Computed values

Formula; Space group; System; Theory; Remark; Result
H(ads) on Ru(10-15) predosed with H to 8.9 atoms per nm²; -; slab cell with a surface area of 1.69 nm²; rev-vdW-DF2; -; "adsorbate net charge from Bader charge analysis -0.23 e; work function change upon adsorption, ΔΦ -0.01 eV; largest harmonic frequency of the adsorbed species 1102 cm-1"
reaction Ni(dmap)2(g) + 2 AlH(CH3)2(g) → Ni(s) + 2 Al(dmap)(CH3)2(g) + H2(g); -; dmap: 1-dimethylamino-2-propoxide; rev-vdW-DF2; this method missed its lab check, putting depositions too far uphill; "electronic reaction energy ΔEr -4.97 eV; ΔG at 200 °C with each gas at 1 bar -4.60 eV; ΔG at 300 °C with each gas at 1 bar -4.55 eV; ΔG at 400 °C with each gas at 1 bar -4.49 eV"
reaction of HfCl4 with PH3 to form Hf(PH2)Cl3 and HCl in the gas phase; -; -; transition-state theory with Eckart tunneling on PBE0-D3(BJ)//ωB97X-D3(BJ); the same calculation in ωB97M-V missed its lab check on rates; "log10 k at 100 °C (high-pressure limit, k in cm³ molecule⁻¹ s⁻¹) -31.0; log10 k at 200 °C (high-pressure limit, k in cm³ molecule⁻¹ s⁻¹) -27.1; log10 k at 300 °C (high-pressure limit, k in cm³ molecule⁻¹ s⁻¹) -24.5; log10 k at 400 °C (high-pressure limit, k in cm³ molecule⁻¹ s⁻¹) -22.6"
a Si dangling bond (backed by three Si) near the interface of Al2O3 on Si(001); -; 0.5 Å into the Si from interface 2, the lower (001) face of Si against Al2O3, total charge -1, reaction: Si-H + H in a bond of the channel → bare Si + H2; r2SCAN; "one path at one site in one model; the bonds that change differ from those named; the same calculation in HSE06 missed its lab check"; "forward energy barrier 1.03 eV; reverse reaction barrier 1.04 eV; total-energy change from initial to final state -0.01 eV"
alpha-Al2O3; -; Mg_Al–Mg_Al complex, defect charge -1, electron spin 1/2, point symmetry ~C1; PBEsol on HSE06 geometries; -; "net spin magnetization summed over all Al sites 0.00 electrons; net spin magnetization summed over all Mg sites 0.00 electrons; net spin magnetization summed over all O sites 1.00 electrons"
monoclinic HfO2; -; Sr_Hf–C_O complex, charge -1, spin 1/2, on the O site with 3 Hf at a mean 2.08 Å, about C1 symmetry, nucleus: Hf with 6 O at 2.02 to 2.29 Å and 1 C at 2.25 Å, 2.25 Å from the atom with the most spin; HSE06; the isotropic part lacks core polarization; "¹⁷⁷Hf HFC principal value Aii (lowest in magnitude) -21.1 MHz; ¹⁷⁷Hf principal hyperfine coupling constant (middle by magnitude) -23.6 MHz; principal component of A(¹⁷⁷Hf) with the largest absolute value -25.0 MHz"
wurtzite ZnO; P63mc; N on O's site next to Na on Zn's site, charge -1, spin 1/2, about C3v symmetry, nucleus: N with 3 Zn at 1.93 Å and 1 Na at 2.30 Å, part of the defect and with the most spin; DD-PBE0 on HSE06 geometries; -; "¹⁴N Fermi contact hyperfine constant 25.7 MHz; ¹⁴N anisotropic hyperfine constant b (A∥ = a + 2b) 38.4 MHz; e²Qq/h (¹⁴N) 5.14 MHz; spin density integrated over the atom's Voronoi cell 0.847 electrons"
Mg at the coincidence interface of Ir(111) with β-Si3N4(0001); -; one solute atom per 1.60 nm², matched at 25:3 surface cells, rotated by 30°, Si3N4 strained by 3.2% and 3.2%; r2SCAN; "not checked against measurements; an idealized interface, with no sites tried inside the Si3N4"; E_seg at the most favorable segregation site, relative to a substitutional site in bulk Ir (negative if bound) -1.62 eV
Cu at the Σ7(321)[-111] symmetric tilt GB in fcc Ir; -; substitutional at Ir site, 1.21 solute atoms/nm²; r2SCAN + Landauer transport; "this method missed its lab check on pure metals' clean boundaries; may not be converged"; "change in specific resistance relative to the clean grain boundary 0.068 fΩ m²; AR 0.823 fΩ m²; mean electron reflection probability 62.2 %; specific Landauer conductance (per unit area) 0.7562 ×10¹⁵ S/m²"
tetragonal ordered Mg0.5Zn0.5Se; P-4m2; P_Se center, ordered alloy; r2SCAN+rVV10 with HSE06 band edges; "a charge may not be stable; the host's gap may be too narrow; this method missed its lab check"; "transition level (0/2+) above Ev 0.17 eV; transition level (0/2+) below Ec 2.77 eV"
diffusion of the interstitial O in bulk CoSi2; -; -; r2SCAN; this method missed its lab check; migration energy 1.15 eV
ordered In0.5Ga0.5As; -; Ga recoil, CuAu-ordered zinc blende, 4 As nearest neighbours, 144-atom supercell at 0 K, recoil along [-0.75 1 0.93], 65° from the nearest bond direction, impact parameter 2.0 Å to the In atom 3.6 Å ahead, single trajectory, 8.29 eV recoil energy; r2SCAN molecular dynamics; -; distance of the primary knock-on atom (PKA) from its initial position at 653.15 fs 4.90 Å
amorphous In-Ga-Zn oxide (In:Ga:Zn = 2:3:1); -; "O atom (bonded to 2 In and 1 Ga; 2.63 Å from the defect) at an O vacancy with one H 3.4 Å away (charge -1; as H on metal; the missing O was bonded to 2 In, 1 Ga and 1 Zn; the metals nearest to the vacant site are In at 1.5 Å, In at 1.8 Å, In at 2.6 Å, In at 2.8 Å and Ga at 3.4 Å)"; r2SCAN; "such values missed their lab check; a learned potential made the glass; metals trap two of the electrons, and in HSE06 such forms are almost never as stable as charge +1"; "¹⁷O QCC (C_Q) 4.08 MHz; EFG asymmetry parameter η 0.69"
amorphous In-Ga-O with In:Ga = 2:1; -; "O atom (bonded to 3 In and 1 Ga; 2.78 Å from the defect) at interstitial H (charge -1; as a hydroxyl; nearest metals Ga at 2.4 Å, In at 2.5 Å, In at 2.7 Å, In at 2.7 Å and In at 2.8 Å)"; HSE06 on r2SCAN geometries; "such values missed their lab check; a learned potential made the glass; metals trap two of the electrons, and in HSE06 such forms are almost never as stable as charge +1; the sign means little, as η is near 1"; ¹⁷O QCC (C_Q) -2.31 MHz
cubic Al2Pt; Fm-3m; N bound to the Al vacancy, N adjacent to 4 Al, after one Pt hops from its regular site into the Al vacancy; RPBE on rescaled r2SCAN geometries; "not checked against measurements; the lowest interstitial has a host atom off its site, which may take a high barrier to reach; in the undisturbed crystal it would dissolve less, bind to vacancies much more strongly and perhaps move faster; a site further from the vacancy may bind it more"; "binding energy Eb between the vacancy and the N interstitial (zero-point vibrations omitted, positive if binding is favourable) 0.16 eV; energy released when the vacancy captures an interstitial N atom (positive if exothermic, with r²SCAN zero-point correction) 0.16 eV"
bare monoclinic ZrO2(-111); -; "C atom (in C2H5; bonded to 3 H and C, and to Zr of the surface) of the adsorbed product of the step ZnEt* → Zn* + Et* (earlier: ZnEt2 dissociates at its bond to Et), coverage 0.75 per nm²"; HSE06 ΔSCF on r2SCAN+rVV10 geometries; "its lab check passed, but had no case like this; the product may have lower forms"; C 1s binding energy (referenced to the vacuum level of the adsorbate-free surface, calibrated to one measured line) 289.56 eV